First-principles data

[an independent-particle absorption spectrum (r²SCAN+rVV10, shifted to HSE06's gap)] KMgSb in P4/nmm, No. 129: birefringence (λ = 589 nm) = 0.218, optical constant n at 589 nm = 3.18, calculated absorption onset relative to the band gap = 0.26 eV
[r²SCAN+rVV10] sodium tetrathioantimonate (Na3SbS4) in I-43m, No. 217: net magnetic moment μ = 0.00 μ_B/atom